Simulation summary

When Ag3 Au2 (001) [C2/m] (9.1 Å thick film) is calculated with GGA-PBEsol, the near-Fermi-level density of states (DOS, window half-width ≈ 0.2 eV) is 0.318 states/eV per atom.
When Al1 Sb1 (010) [Cm] (9.6 Å thick film) is calculated with HSE06, the near-Fermi-level density of states (DOS, window half-width ≈ 0.2 eV) is 0.131 states/eV per atom.
When the (110) surface of ScPdCuSn [F-43m] (9.1 Å film) is calculated with r²SCAN, the near-Fermi-level density of states (DOS, window half-width ≈ 0.2 eV) is 0.445 states/eV per atom.
When Al1 Co2 Ga1 (110) [Fm-3m] (6.0 Å thick film) is calculated with r²SCAN, the near-Fermi-level density of states (DOS, window half-width ≈ 0.2 eV) is 0.747 states/eV per atom.
We ran HSE06 on the (110) surface of LaPtAs [I41md] (4.5 Å film) and found that its near-Fermi-level density of states (DOS, window half-width ≈ 0.2 eV) is 0.271 states/eV per atom.
When the (11-20) surface of TaW2MoN4 [P-6m2] (4.3 Å film) is calculated with AM05, the near-Fermi-level density of states (DOS, window half-width ≈ 0.2 eV) is 0.526 states/eV per atom.
We ran r²SCAN on In3 Ti1 Zr4 [I4/mmm] and found that its near-Fermi-level density of states (DOS, window half-width ≈ 0.2 eV) is 0.933 states/eV per atom.
When Ag2 Ca4 Ga1 In1 (11-20) [R-3m] (13.0 Å thick film) is calculated with TASK, the near-Fermi-level density of states (DOS, window half-width ≈ 0.2 eV) is 0.504 states/eV per atom.
We ran vdW-DF on Ni2 V3 [I4/mmm] and found that its near-Fermi-level density of states (DOS, window half-width ≈ 0.2 eV) is 0.947 states/eV per atom.
We ran r²SCAN on Ag2 Ga1 Sc4 Zn1 (11-20) [R-3m] (7.1 Å thick film) and found that its near-Fermi-level density of states (DOS, window half-width ≈ 0.2 eV) is 0.901 states/eV per atom.
When Ge1 Pd1 Pt1 [P4/nmm] is calculated with r²SCAN+SOC, the near-Fermi-level density of states (DOS, window half-width ≈ 0.2 eV) is 0.158 states/eV per atom.
When the (100) surface of La2Ni2Ga [Cmmm] (7.9 Å film) is calculated with optB88-vdW, the near-Fermi-level density of states (DOS, window half-width ≈ 0.2 eV) is 0.812 states/eV per atom.
When Cd1 Ge2 Na6 (010) [C2/m] (10.4 Å thick film) is calculated with r²SCAN, the near-Fermi-level density of states (DOS, window half-width ≈ 0.2 eV) is 0.207 states/eV per atom.
When Co3 Fe1 Ni8 (10-10) [P-31m] (11.0 Å thick film) is calculated with GAM, the near-Fermi-level density of states (DOS, window half-width ≈ 0.2 eV) is 1.337 states/eV per atom, the spin polarisation in the vicinity of the Fermi level is -72.44 % and the maximum spin magnetic moment on a single atom is 2.983 Bohr magnetons.
We ran HSE03 on Ni1 Sn4 [P4/nbm] and found that its near-Fermi-level density of states (DOS, window half-width ≈ 0.2 eV) is 0.450 states/eV per atom.
We ran PBEsol+SOC on the (010) surface of BaCaFeN2 [C2/m] (4.9 Å film) (remark: not the ground state) and found that its near-Fermi-level density of states (DOS, window half-width ≈ 0.2 eV) is 0.494 states/eV per atom, its maximum spin magnetic moment on a single atom is 1.308 Bohr magnetons and its largest orbital moment magnitude on any atom is 0.035 Bohr magnetons.
We ran MS-PBEl on N4 V1 Zr4 (110) [I4/m] (9.8 Å thick film) and found that its near-Fermi-level density of states (DOS, window half-width ≈ 0.2 eV) is 0.404 states/eV per atom.
When a (010) thin film of Hf4 O1 (around 14 Å in thickness) is calculated with HSE06, the near-Fermi-level density of states (DOS, window half-width ≈ 0.2 eV) is 0.531 states/eV per atom.
We ran HSE03 on C2 Nb1 Sc1 (11-20) [P6_3/mmc] (8.0 Å thick film) and found that its near-Fermi-level density of states (DOS, window half-width ≈ 0.2 eV) is 0.387 states/eV per atom.
When a (100) film of BaCoSi2 (about 10 Å thick (on the ordered crystal's own axes), with Sr for the outermost Ba) is calculated with HISS, the near-Fermi-level density of states (DOS, window half-width ≈ 0.2 eV) is 0.344 states/eV per atom.
We ran r²SCAN on Ag3 Au8 Ga2 (110) [Cmmm] (13.9 Å thick film) and found that its near-Fermi-level density of states (DOS, window half-width ≈ 0.2 eV) is 0.256 states/eV per atom.
We ran HSE06 on Co2 Sn1 Zr2 (100) [P4/mbm] (3.5 Å thick film) and found that its near-Fermi-level density of states (DOS, window half-width ≈ 0.2 eV) is 0.575 states/eV per atom.
We ran GGA-PBEsol on a (111) thin film of Rh1 Sr2 (thickness of about 8 Å, with substitution of the outermost Sr by Ca) and found that its near-Fermi-level density of states (DOS, window half-width ≈ 0.2 eV) is 0.996 states/eV per atom.
When Ge1 Ni3 (001) [Pmmn] (8.6 Å thick film) is calculated with GGA-PBEsol, the near-Fermi-level density of states (DOS, window half-width ≈ 0.2 eV) is 1.000 states/eV per atom.
We ran MVS on the (001) surface of Y5Bi4S [I4/m] (6.1 Å film) (remark: doubtful) and found that its near-Fermi-level density of states (DOS, window half-width ≈ 0.2 eV) is 0.358 states/eV per atom.
We ran r²SCAN on C2 Ge3 (110) [Imm2] (4.9 Å thick film) and found that its near-Fermi-level density of states (DOS, window half-width ≈ 0.2 eV) is 0.237 states/eV per atom.
We ran v2-sregTM on the (010) surface of NiCu5Al6 [Cmmm] (18.5 Å film) and found that its near-Fermi-level density of states (DOS, window half-width ≈ 0.2 eV) is 0.218 states/eV per atom.
We ran HSEsol on Ga1 Ni2 Sc4 Zn1 (10-10) [R-3m] (6.6 Å thick film) and found that its near-Fermi-level density of states (DOS, window half-width ≈ 0.2 eV) is 0.448 states/eV per atom.
When Pd2 Sr2 Zn3 [C2/m] is calculated with LDA, the near-Fermi-level density of states (DOS, window half-width ≈ 0.2 eV) is 0.427 states/eV per atom.
We ran r²SCAN+SOC on Cr1 Fe2 V1 (110) [F-43m] (4.0 Å thick film) (remark: doubtful) and found that its near-Fermi-level density of states (DOS, window half-width ≈ 0.2 eV) is 0.887 states/eV per atom, its maximum spin magnetic moment on a single atom is 2.419 Bohr magnetons and its largest orbital moment magnitude on any atom is 0.040 Bohr magnetons.
We ran r²SCAN on Ir2 Rh1 (100) [I4/mmm] (6.7 Å thick film) and found that its near-Fermi-level density of states (DOS, window half-width ≈ 0.2 eV) is 1.525 states/eV per atom.
We ran vdW-DF-cx on Ge1 Ni1 Si1 Ti1 [Pmn2_1] and found that its near-Fermi-level density of states (DOS, window half-width ≈ 0.2 eV) is 0.311 states/eV per atom.